Simulation summary

V-substituted 2H-MoSe2 (P63/mmc, 3.12% of Mo replaced, N_V = 5.0×10²⁰ cm⁻³), bulk layered crystal, periodic array of neutral dopants, at the undoped r2SCAN+rVV10 lattice, no spin-orbit coupling by LAK on r²SCAN+rVV10 geometries (remark: not checked against measurements) => rigid-band Fermi energy measured downward from the valence band edge of the dopant-free host at matched hole density 0.244 eV, density of states at the Fermi energy for a rigid-band model of the pristine host with equal hole density 3.2e+21 per eV per cm³
adsorbed Cl atom on IrAl(110) with mixed Al–Ir termination by detailed balance with unit sticking on r²SCAN+rVV10//rev-vdW-DF2 (remark: the same calculation in rev-vdW-DF2 missed its lab check on binding energies) => log10(k_des/s⁻¹) at 200 °C -21.6, log10(k_des/s⁻¹) at 300 °C -15.4, log10(k_des/s⁻¹) at 400 °C -11.0
Nb(110) with 0.8 F/nm² on the terrace, etch step *NbO + *F → NbOF(g) (the Nb is an adatom, and takes F from the terrace), 1.23 nm² cell by RPBE//r²SCAN+rVV10 (remark: not checked against measurements; its electronic state is in doubt; the open-shell product is less sure) => overall reaction energy to the desorbed products 3.71 eV
(2×2)-O/Ru(0001) (0.25 ML, hcp hollow), C atom (bonded to 3 C and Ru; one of 2 alike) of intact adsorbed Ru(EtCp)2, coverage 0.99 per nm² by r²SCAN+rVV10 => shortest C–C bond length 1.43 angstrom, largest bond length d(C–C) 1.51 angstrom, C–Ru bond length 2.21 angstrom, vertical distance above the highest heavy atom of the adsorbate-free surface 3.4 angstrom
low-cristobalite SiO2(101) carrying 4.9 single silanol (≡Si–OH) sites per nm², etch step (*O)3Hf(OH) + HCl(g) → (*O)3HfCl + H2O(g) (HCl replacing OH; Hf in place of the reacting Si atom), 1.63 nm² cell by HSE06-D3(BJ)//r²SCAN+rVV10 with a ωB97M-V cluster correction (remark: not checked against measurements; a lower adsorbed state, with the proton already passed, may exist) => initial-state adsorption energy E_ad (negative for binding) -0.53 eV
Ge, platinum in an interstitial position, in the growth that favours it most, with chemical potentials relative to the elements of -1.02 eV for Pt by r²SCAN with HSE06 band edges (remark: an unsure finite-size correction; a lower state may be missing; the defect may not keep this charge in a larger cell; not checked against measurements) => formation energy in the +2 charge state with the Fermi level at the valence band maximum 2.91 eV, formation energy in the +1 charge state with the Fermi level at the valence band maximum 2.80 eV
N2H4* → NH2NH* + H* on Rh(111) precovered with 3.0 CH2CHCH2/nm², 1.01 nm² cell by optB88-vdW//rev-vdW-DF2 (remark: not checked against measurements) => reaction energy with each species adsorbed separately -0.34 eV
amorphous InGaZnO4 (cooled at 270 K/ps), O atom (neighbours Ga at 1.84 Å (which has 4 O), Zn at 1.94 Å (4 O), In at 2.06 Å (5 O); 2.64 Å from the defect) at an O vacancy holding one H (charge +1; as H on metal; the missing O was bonded to 1 In and 3 Zn; nearest metals Zn at 1.9 Å, Zn at 1.9 Å, Zn at 2.3 Å, In at 2.4 Å and Ga at 3.6 Å) by r²SCAN ΔSCF (remark: not checked against measurements; a learned potential made the glass; without the cell's charged background, about 0.2 eV higher per unit of positive charge) => ΔE_B(O 1s) with respect to the pristine-film O average 0.61 eV
ligand-exchange equilibrium [B(OH)3] + HF ⇌ [BF(OH)2] + H2O in water by DLPNO-CCSD(T)/CBS//B3LYP-D4 plus ωB97M-V/SMD solvation with no outer waters (remark: not checked against measurements, and ωB97M-V/SMD's mean absolute error on binding constants is 8.1 log units) => log K at 25 °C 2.6
gaseous Fe(CO)3(NMe3), name: tricarbonyl(trimethylamine)iron by r²SCAN-D4//ωB97X-D3(BJ) (remark: not checked against measurements) => vertical ionization potential 7.21 eV, vertical electron affinity EA_v 0.47 eV, AEA 1.10 eV, vertical detachment energy of the anion 1.45 eV
gaseous InH3(PMe3), name: trihydrido(trimethylphosphine)indium by B2GP-PLYP-D3(BJ)//ωB97X-D3(BJ) (remark: not checked against measurements; the ion is at best metastable) => vertical detachment energy of the anion (weakly bound fragments) 1.38 eV
fcc Cu(111) / ≈10 Å melt-quenched a-Ti2ON / fcc Cu(111), the lowest in energy of 3 small samples, listed from the bottom up, close-packed rows parallel, the two leads aligned by DFT-PBEsol (remark: the same calculation in r2SCAN missed its lab check; a learned potential made the glass) => rigid work of separation at the weakest rigid cut 2.88 J/m2, relaxed work of separation at the weakest rigid cut 1.81 J/m2, unrelaxed separation work between the underlying Cu and the Ti2ON 2.88 J/m2, W_sep (rigid), Ti2ON to upper Cu 2.99 J/m2
polar Pca2₁ phase of ZrO2 with 6.25 cat.% Er and compensating vacancies on 1.56% of O sites, (001) film at 0% biaxial strain, one quasi-random Zr30Er2O63 cell by r²SCAN+rVV10 => mean Bader charge on Er atoms 2.20 e, mean Bader charge on Zr atoms 2.69 e, mean Bader charge on O atoms -1.35 e
amorphous HfO2 surface bearing 6.7 OH groups per nm², butanethiol adsorbed, 1.19 nm² cell by transition-state theory on ωB97M-V//r²SCAN+rVV10 (remark: not checked against measurements; one patch of a glass that a learned potential made) => Arrhenius activation energy for molecular desorption (250 °C) 1.05 eV, common logarithm of k_des in s⁻¹ for the molecularly adsorbed species leaving intact at 150 °C 5.3, common logarithm of k_des in s⁻¹ for the molecularly adsorbed species leaving intact at 250 °C 7.7, common logarithm of k_des in s⁻¹ for the molecularly adsorbed species leaving intact at 350 °C 9.3, common logarithm of k_des in s⁻¹ for the molecularly adsorbed species leaving intact at 450 °C 10.5
acid attack by aqueous H3O⁺ on the silicon nitride model cluster Si(OH)3-NH2 with hydrolysis of its Si–N bond, 3 further explicit waters, etchant at 1 mol/L, associative path by PBE0-D3(BJ)/SMD//B3LYP-D4 (remark: this method missed its lab check; in ωB97M-V/SMD it lies below a neighboring minimum, so is no barrier from that side) => Gibbs energy ΔG of transition state 2 (transfer of hydrogen) relative to the infinitely separated reactants at 25 °C -8.0 kJ/mol
formation of MoO2Cl and CH3Cl from MoO2Cl2 and CH3 via gas-phase abstraction by ωB97X-D3(BJ) => Mo Hirshfeld charge (first product) 0.86 e, r_C–Cl (new bond in product 2) 1.77 angstrom, C-Cl Mayer BO (bond formed, product 2) 0.97, net charge on C in the second product from Hirshfeld population analysis -0.08 e